- ScGa2Al2N5 [R3m]: AM05 calculated VBM–CBM gap 2.62 eV
- Rb3K3TeS2Se3 [No. 146], uniaxial strain ∥ [1-100]: +0.75%: HLE17 calculated VBM–CBM gap 1.49 eV